DFT results

We ran DFT (r2SCAN) on an O atom (neighbours Zn at 1.99 Å (which has 4 O), In at 2.14 Å (4 O), In at 2.16 Å (4 O), In at 2.38 Å (6 O); 2.74 Å from the defect) at an O vacancy (charge +1; the missing O was bonded to 2 In and 2 Zn; nearest metals In at 2.2 Å, Zn at 2.4 Å, In at 2.5 Å, Zn at 2.6 Å and Ga at 3.7 Å) in InGaZnO4 (amorphous, low density, 5.24 g/cm³) (remark: not checked against measurements; a learned potential made the glass; this form is never the stable one in HSE06) and found that its A_iso(¹⁷O) is -63.8 MHz, its ¹⁷O hyperfine principal value (smallest in magnitude) is -55.3 MHz, its principal ¹⁷O HFCC (middle in magnitude) is -55.5 MHz and its largest-magnitude principal value of the ¹⁷O hyperfine tensor is -80.5 MHz.

When an O atom (neighbours Zn at 1.91 Å (which has 3 O), Zn at 1.99 Å (4 O), Zn at 2.14 Å (5 O), In at 2.24 Å (4 O); 3.3 Å from the defect) at an O vacancy holding one H (charge 0; as H on metal; the missing O was bonded to 1 In and 2 Zn; nearest metals Zn at 1.8 Å, Zn at 2.0 Å, In at 2.1 Å, In at 3.2 Å and Zn at 3.3 Å) in non-crystalline In-Zn oxide of metal composition In:Zn = 1:2 is calculated with HSE06 on r2SCAN geometries (remark: not checked against measurements; a learned potential made the glass; it may ionize in a larger cell; this form is never the stable one in HSE06), the A_iso(¹⁷O) is -105 MHz, the ¹⁷O hyperfine principal value (smallest in magnitude) is -97.0 MHz, the principal ¹⁷O HFCC (middle in magnitude) is -98.0 MHz and the largest-magnitude principal value of the ¹⁷O hyperfine tensor is -122 MHz.

When an O atom (neighbours Ga at 1.89 Å (which has 4 O), Zn at 1.98 Å (4 O), Zn at 2.03 Å (4 O), Zn at 2.10 Å (3 O); 3.37 Å from the defect) at an O vacancy (charge +1; the missing O was bonded to 4 Zn; nearest metals Zn at 1.8 Å, Zn at 2.3 Å, Zn at 2.5 Å, Zn at 2.7 Å and Zn at 3.1 Å) in non-crystalline Ga-Zn oxide of metal composition Ga:Zn = 1:5 is calculated with DFT (r2SCAN) (remark: not checked against measurements; a learned potential made the glass; it may ionize in a larger cell; this form is never the stable one in HSE06), the A_iso(¹⁷O) is -87.0 MHz, the ¹⁷O hyperfine principal value (smallest in magnitude) is -82.0 MHz, the principal ¹⁷O HFCC (middle in magnitude) is -83.0 MHz and the largest-magnitude principal value of the ¹⁷O hyperfine tensor is -98.0 MHz.

We ran LAK on r2SCAN geometries on an O atom (neighbours Ga at 1.84 Å (which has 4 O), Zn at 2.05 Å (4 O), Ga at 2.06 Å (5 O), Ga at 2.29 Å (5 O); 2.44 Å from the defect) at interstitial H (charge 0; as H on metal; nearest metals Zn at 1.8 Å, Ga at 2.6 Å, Ga at 2.7 Å, Ga at 2.8 Å and Ga at 2.9 Å) in non-crystalline Ga-Zn oxide of metal composition Ga:Zn = 1:1 (remark: a learned potential made the glass; this form is never the stable one in HSE06) and found that its A_iso(¹⁷O) is -42.0 MHz, its ¹⁷O hyperfine principal value (smallest in magnitude) is -21.9 MHz, its principal ¹⁷O HFCC (middle in magnitude) is -22.1 MHz and its largest-magnitude principal value of the ¹⁷O hyperfine tensor is -82.1 MHz.

When an O atom (neighbours Zn at 1.96 Å (which has 3 O), Zn at 2.02 Å (4 O), In at 2.19 Å (6 O), Ga at 2.23 Å (6 O), In at 2.37 Å (4 O); 3.15 Å from the defect) at an O vacancy holding one H (charge 0; as H on metal; the missing O was bonded to 2 Ga and 1 Zn; nearest metals In at 1.9 Å, Zn at 2.2 Å, Ga at 2.7 Å, In at 3.0 Å and Ga at 3.1 Å) in a-In–Ga–Zn–O with cation ratio In:Ga:Zn = 1:1:2 is calculated with DFT (r2SCAN) (remark: not checked against measurements; a learned potential made the glass; it may ionize in a larger cell; this form is never the stable one in HSE06), the A_iso(¹⁷O) is -98.0 MHz, the ¹⁷O hyperfine principal value (smallest in magnitude) is -81.0 MHz, the principal ¹⁷O HFCC (middle in magnitude) is -82.0 MHz and the largest-magnitude principal value of the ¹⁷O hyperfine tensor is -132 MHz.

We ran DFT (r2SCAN) on an O atom (neighbours Ga at 1.89 Å (which has 4 O), Ga at 2.05 Å (5 O); H at 1.005 Å; 1.01 Å from the defect) at interstitial H (charge 0; as a hydroxyl; nearest metals Ga at 2.1 Å, Ga at 2.4 Å, Ga at 2.6 Å, Ga at 2.9 Å and Ga at 3.4 Å) in Ga2O3 in the amorphous phase (remark: not checked against measurements; a learned potential made the glass; this form is never the stable one in HSE06) and found that its A_iso(¹⁷O) is -99.0 MHz, its ¹⁷O hyperfine principal value (smallest in magnitude) is -83.0 MHz, its principal ¹⁷O HFCC (middle in magnitude) is -83.0 MHz and its largest-magnitude principal value of the ¹⁷O hyperfine tensor is -130 MHz.

We ran DFT (r2SCAN) on an O atom (neighbours Ga at 1.86 Å (which has 4 O), Zn at 1.94 Å (4 O), Zn at 1.94 Å (4 O), In at 2.40 Å (4 O); 3.21 Å from the defect) at an O vacancy holding one H (charge 0; as H on metal; the missing O was bonded to 2 In and 1 Ga; nearest metals In at 1.7 Å, In at 2.0 Å, Ga at 2.2 Å, Zn at 3.4 Å and Zn at 3.5 Å) in a-In–Ga–Zn–O with cation ratio In:Ga:Zn = 1:3:2 (remark: not checked against measurements; a learned potential made the glass; this form is never the stable one in HSE06) and found that its A_iso(¹⁷O) is -63.8 MHz, its ¹⁷O hyperfine principal value (smallest in magnitude) is -52.8 MHz, its principal ¹⁷O HFCC (middle in magnitude) is -53.0 MHz and its largest-magnitude principal value of the ¹⁷O hyperfine tensor is -85.4 MHz.

When an O atom (neighbours Zn at 1.95 Å (which has 4 O), Zn at 1.97 Å (5 O), Zn at 1.98 Å (4 O); H at 2.20 Å; 2.2 Å from the defect) with the most spin in its sphere at interstitial H (charge 0; as H on metal; nearest metals Zn at 1.6 Å, Zn at 1.7 Å, Ga at 2.6 Å, Zn at 2.7 Å and Zn at 2.9 Å) in non-crystalline Ga-Zn oxide of metal composition Ga:Zn = 1:2 is calculated with HSE06 on r2SCAN geometries (remark: a learned potential made the glass; the structure isn't a minimum in HSE06; this form is never the stable one in HSE06), the A_iso(¹⁷O) is -49.0 MHz, the ¹⁷O hyperfine principal value (smallest in magnitude) is 1.0 MHz, the principal ¹⁷O HFCC (middle in magnitude) is 2.0 MHz and the largest-magnitude principal value of the ¹⁷O hyperfine tensor is -150 MHz.

When an O atom (neighbours In at 2.10 Å (which has 4 O), In at 2.20 Å (6 O), In at 2.21 Å (5 O), In at 2.29 Å (6 O); 3.2 Å from the defect) at an O vacancy (charge +1; the missing O was bonded to 3 In; nearest metals In at 1.9 Å, In at 2.1 Å, In at 2.2 Å, Zn at 3.5 Å and Zn at 3.6 Å) in non-crystalline In-Zn oxide of metal composition In:Zn = 2:1 is calculated with DFT (r2SCAN) (remark: not checked against measurements; a learned potential made the glass; the structure isn't a minimum in HSE06; it may ionize in a larger cell; this form is never the stable one in HSE06), the A_iso(¹⁷O) is -48.5 MHz, the ¹⁷O hyperfine principal value (smallest in magnitude) is -39.3 MHz, the principal ¹⁷O HFCC (middle in magnitude) is -39.6 MHz and the largest-magnitude principal value of the ¹⁷O hyperfine tensor is -66.5 MHz.

When an O atom (neighbours Ga at 1.84 Å (which has 3 O), Ga at 1.89 Å (4 O), In at 2.18 Å (6 O); 3.28 Å from the defect) at an O vacancy (charge +1; the missing O was bonded to 1 Ga and 2 Zn; nearest metals Ga at 1.8 Å, Zn at 2.0 Å, Zn at 2.8 Å, Zn at 3.0 Å and Zn at 3.3 Å) in amorphous In-Ga-Zn oxide (In:Ga:Zn = 2:1:1) is calculated with LAK on r2SCAN geometries (remark: not checked against measurements; a learned potential made the glass; this form is never the stable one in HSE06), the A_iso(¹⁷O) is -45.8 MHz, the ¹⁷O hyperfine principal value (smallest in magnitude) is -34.9 MHz, the principal ¹⁷O HFCC (middle in magnitude) is -35.1 MHz and the largest-magnitude principal value of the ¹⁷O hyperfine tensor is -67.5 MHz.